At the r²SCAN ΔSCF on r²SCAN+rVV10 geometries level, a Co atom (in C12H10Co2O6; bonded to 6 C and Co) of reacted dicobalt hexacarbonyl tert-butylacetylene (rearranged) on clean monoclinic HfO₂(1̄11) surface (coverage 0.76 per nm²) (remark: not checked against measurements; other products may be lower; less sure, as electrons probably drifted into a level that the hole pulls down; less sure for a transition metal in a compound) shows a core-level Co 2p3/2 binding-energy shift (relative to Co bonded to 5 C and Co in gaseous CCTBA) of -0.19 eV and a final-state (screening) part of the Co 2p3/2 shift (relative to Co bonded to 5 C and Co in gaseous CCTBA) of -1.01 eV. At the r²SCAN ΔSCF on r²SCAN+rVV10 geometries level, a surface Co atom (bonded to H and 9 Co, and to Si of the adsorbate; 0.1 Å above the adsorbate-free surface's top heavy atom; one of 2 alike) beside the adsorbed product of the step SiH3(NiPr2) → SiH3* + NiPr2* on bare Co(0001) surface (coverage 1.19 per nm²) (remark: its lab check passed, but had no case like this; the product may have lower forms; about the mean of a spin-split line) shows a Co 2p3/2 chemical shift referenced to the substrate's own Co 2p3/2 line of -0.02 eV, a Co 2p3/2 XPS shift due to initial-state effects, measured from the substrate's own peak of -0.17 eV and a relaxation contribution to the Co 2p3/2 chemical shift with respect to the substrate peak of 0.15 eV. According to HSE06 ΔSCF on r²SCAN+rVV10 geometries, a Co atom (bonded to 7 C, and to Al of the surface) of intact adsorbed CoCp(CO)2 on bare AlN (101̄0) substrate (coverage 1.08 per nm²) (remark: not checked against measurements; less sure for a transition metal in a compound) has a Co 2p3/2 core-electron binding-energy shift compared with Co bonded to 7 C in isolated gas-phase CoCp(CO)2 of -0.76 eV. According to HSE06 ΔSCF on r²SCAN+rVV10 geometries, a Co atom (in a molecule with no bond to the surface; bonded to 5 C and Co; one of 2 alike) of intact adsorbed dicobalt hexacarbonyl tert-butylacetylene on (101)-oriented α-cristobalite SiO₂ with a single-silanol surface concentration of 4.9 × 10¹⁴ cm⁻² (coverage 0.61 per nm²) (remark: not checked against measurements; less sure for a transition metal in a compound) has a core-level Co 2p3/2 binding-energy shift (relative to Co bonded to 5 C and Co in gaseous CCTBA) of -0.34 eV. At the r²SCAN ΔSCF on r²SCAN+rVV10 geometries level, a surface Co atom (bonded to 7 Si, and to Al of the adsorbate; 0.6 Å below the adsorbate-free surface's top heavy atom) beside intact adsorbed AlMeCl2 on bare CoSi2(111), ending in a Si-Co-Si trilayer (coverage 0.91 per nm²) (remark: its lab check passed, but had no case like this; at best metastable, as a reacted form is lower) shows a Co 2p3/2 chemical shift referenced to the substrate's own Co 2p3/2 line of 0.16 eV, a Co 2p3/2 XPS shift due to initial-state effects, measured from the substrate's own peak of 0.18 eV and a relaxation contribution to the Co 2p3/2 chemical shift with respect to the substrate peak of -0.02 eV. At the r²SCAN ΔSCF on r²SCAN+rVV10 geometries level, a Co atom (bonded to 5 C; one of 2 alike) of intact adsorbed dicobalt hexacarbonyl tert-butylacetylene on bare cubic TaN(100), distorted (coverage 0.65 per nm²) (remark: not checked against measurements; the thin slab distorts; the surface is metastable, as it has a lower form; a lower magnetic state wasn't used; partly dissociated, with a bond stretched by over 18%; the slab is probably too thin, so it may be 0.4 eV off; less sure for a transition metal in a compound) shows a core-level Co 2p3/2 binding-energy shift (relative to Co bonded to 5 C and Co in gaseous CCTBA, after adding the adsorbate-free surface's work function) of -3.61 eV, an initial-state part of the Co 2p3/2 shift (relative to Co bonded to 5 C and Co in gaseous CCTBA, after adding the adsorbate-free surface's work function) of -1.45 eV and a final-state (screening) part of the Co 2p3/2 shift (relative to Co bonded to 5 C and Co in gaseous CCTBA, after adding the adsorbate-free surface's work function) of -2.16 eV.